At the r2SCAN with spin–orbit coupling level, HgPSeS2 (P-1) shows a spin-orbit-induced spin splitting in the valence band of 0.00 meV, a valence-band spin-splitting coefficient α of 0.00 eV Å, a conduction band spin-splitting energy of 0.00 meV and a linear spin-splitting coefficient of the conduction band of 0.00 eV Å.
At the r2SCAN level, V2WPt8 (C2/m) shows a number of electrons in occupied 3d states per V atom of 3.8, an occupied V 3d band center relative to the Fermi level of -2.18 eV, a number of electrons in occupied 5d states per W atom of 4.8, an occupied W 5d band center relative to the Fermi level of -3.74 eV, a number of electrons in occupied 5d states per Pt atom of 8.9 and an occupied Pt 5d band center relative to the Fermi level of -3.95 eV.
According to r2SCAN+rVV10, Ba2Cu (I4/mmm) has a reflectance at 450 nm of 36 %, a reflectance at 550 nm of 38 %, a reflectance at 633 nm of 50 % and a reflectance at 650 nm of 54 %.
At the r2SCAN level, Ce2TiTaN5 (Cmc2_1) shows a Ti magnetic moment of 0.05 μ_B and a Ta magnetic moment of 0.03 μ_B.
According to r2SCAN, WMoNiRu (Pmmm) has a Drude plasma frequency of 6.14 eV, a root mean square (RMS) electron velocity on the Fermi surface of 5.61 ×10⁵ m/s, a product of electrical resistivity ρ and carrier mean free path λ of 8.37 ×10⁻¹⁶ Ω m², a minimum plasma frequency of 5.96 eV, a maximum plasma frequency of 6.31 eV and a ρλ product along the best axis of 7.89 ×10⁻¹⁶ Ω m².
According to r2SCAN, FePd3Zn2 (P4/mmm) has a net magnetization of 0.0 μB/atom.
At the r2SCAN+rVV10 level, HgNpSnCl6 (P312) shows an effective density of states for holes at T = 300 K of 3.3e+19 cm^-3, an energy offset ΔE to the next same-spin valence band of 0.95 eV and a ΔE to VB top of opposite spin of 0.17 eV.
According to r2SCAN, HfPtSi2 (Cmcm) has an E_form of -0.8 eV atom⁻¹.
According to r2SCAN, EuIrGe2 (Cmcm) has a number of electrons in occupied 5d states per Eu atom of 1.7, an occupied Eu 5d band center relative to the Fermi level of -3.33 eV, a number of electrons in occupied 4f states per Eu atom of 6.8, an occupied Eu 4f band center relative to the Fermi level of -0.36 eV, a number of electrons in occupied 5d states per Ir atom of 8.1 and an occupied Ir 5d band center relative to the Fermi level of -2.97 eV.
According to r2SCAN, Y3NiZn2 (Pnma) has an E_form of -0.4 eV atom⁻¹.
At the r2SCAN+rVV10 level, C12H24B2F8Na5NdO21 (R32) shows an electron effective mass for density of states calculations of 14 m_e, an effective DOS Nc (T = 300 K) of 1.3e+21 cm^-3, a gap to the next-higher conduction band of 0.12 eV, a mh of 29 m_e, a hole density-of-states effective mass of 16 m_e and an effective density of states for holes at T = 300 K of 1.5e+21 cm^-3.
At the r2SCAN level, Y4Pd15In (P4/mmm) shows an ε″ (interband, 3 eV) of 19 and an ε″ (interband, 5 eV) of 9.3.
At the r2SCAN+rVV10 level, Y5In2Bi2 (Cmce) shows a saturation magnetization of 0.042 T and a spin polarization at EF of 70 %.
According to r2SCAN+rVV10, KTl2Cl4 (C2/m) has a ⟨V_Bader⟩(K) of 21.2 Å3, a ⟨V_Bader⟩(Tl) of 28.8 Å3 and a ⟨V_Bader⟩(Cl) of 33.8 Å3.
According to r2SCAN+U, CsAlVO(PO4)2·H2O (P2_1/c) has a volume per atom of 13 Å3/atom.
At the r2SCAN+rVV10 level, Sr2ZnO2IBr (I4mm) shows a magnitude of the O quadrupole coupling constant of 3.80 MHz, a position of the highest-frequency peak in the oxygen NQR spectrum of 1.10 MHz, a principal EFG component Vzz at the I site of 9.16 ×10²¹ V/m², a (Vxx − Vyy)/Vzz at the I site of 0.00, a magnitude of the I quadrupole coupling constant of 152 MHz and a position of the highest-frequency peak in the iodine NQR spectrum of 45.7 MHz.
At the r2SCAN level, BaSrCuSi3 (Fmmm) shows a principal EFG component Vzz at the Ba site of -5.27 ×10²¹ V/m², a (Vxx − Vyy)/Vzz at the Ba site of 0.86, a magnitude of the Ba quadrupole coupling constant of 30.1 MHz, a position of the highest-frequency peak in the barium NQR spectrum of 16.8 MHz, a principal EFG component Vzz at the Sr site of -2.47 ×10²¹ V/m² and a (Vxx − Vyy)/Vzz at the Sr site of 0.18.
According to r2SCAN, La12Co6Ag (Im-3) has a La 5d partial density of states at the Fermi level per eV per La atom of 0.80, a La 4f partial density of states at the Fermi level per eV per La atom of 0.081, a Co 3d partial density of states at the Fermi level per eV per Co atom of 0.63 and an Ag 4d partial density of states at the Fermi level per eV per Ag atom of 0.028.
At the r2SCAN level, Rb2NbO2F3 (Pnma) shows a number of electrons in occupied 4p states per Rb atom of 6.0, a centroid of the occupied Rb 4p PDOS (E_VBM = 0) of -8.11 eV, a number of electrons in occupied 4d states per Nb atom of 2.5, a centroid of the occupied Nb 4d PDOS (E_VBM = 0) of -3.08 eV, a number of electrons in occupied 2p states per O atom of 4.8 and a centroid of the occupied O 2p PDOS (E_VBM = 0) of -1.40 eV.
At the r2SCAN level, V3AlC (Pnma) shows a minimum V–C interatomic distance of 1.97 Å and a minimum V–Al interatomic distance of 2.65 Å.
At the r2SCAN level, CsH3 (Cmcm) shows a ⟨V_Bader⟩(Cs) of 42.0 Å3 and a ⟨V_Bader⟩(H) of 13.0 Å3.
According to r2SCAN, Ti2MnFe (P4/mmm) has a ⟨V_Bader⟩(Ti) of 9.8 Å3, a ⟨V_Bader⟩(Mn) of 16.0 Å3 and a ⟨V_Bader⟩(Fe) of 16.6 Å3.
At the r2SCAN level, Ca2Mn2O5 (Pbam) shows an average spin moment per Mn atom including induced moments of 3.84 μ_B.
According to r2SCAN, Ni2PtCu (I4/mmm) has an ε″ (interband, 3 eV) of 12 and an ε″ (interband, 5 eV) of 4.8.